Calculated properties

Nb3Co in Fm-3m
functional: HISS
volume: 15.7 Å³ per atom

AlBNAs in Amm2
functional: rev-vdW-DF2
elastic Debye temperature θD: 402.9 K

Hf3SnSe5Te3 in P3m1
functional: rVV10
remark: without LO-TO splitting
highest optical phonon frequency at Γ: 205 cm^-1

MgLa2 in C2/c
functional: MS2
electronic DOS in a window of about ±0.2 eV centered on the Fermi energy: 1.151 states/eV per atom